First-principles data

## bare W(110), ordered monolayer of the alcohol C8H18O (R-OH → RO* + ½ H2, R = octyl), 4.72 molecules per nm², 1 per cell
rev-vdW-DF2 results
gauche defect count of the molecular tails: 0 per cell
mean molecule–substrate bond count: 3 per molecule
mean bonding distance between oxygen in the molecule and tungsten in the surface: 2.22 Å

## bare Cu(100) surface, ordered monolayer of the phosphonic acid C18H39O3P (R-PO(OH)2 → RPO3H* + ½ H2, R = octadecyl), areal density 3.94 nm⁻², 1-molecule supercell
rev-vdW-DF2 results
gauche defect count of the molecular tails: 0 per cell
mean molecule–substrate bond count: 3 per molecule
mean bonding distance between oxygen in the molecule and copper in the surface: 2.12 Å

## pristine (0001) face of the α polymorph of Al2O3, ordered monolayer of the phosphonic acid C6H6F9O3P (R-PO(OH)2 → RPO3H* + H*, R = 1H,1H,2H,2H-perfluorohexyl, H* on a surface anion), areal density 2.56 nm⁻², 1-molecule supercell
rev-vdW-DF2 results
remark: protons moved, so the layer isn't quite the equation's product; includes a rearrangement of the surface
gauche defect count of the molecular tails: 0 per cell
mean molecule–substrate bond count: 3 per molecule
mean bonding distance between oxygen in the molecule and aluminum in the surface: 1.82 Å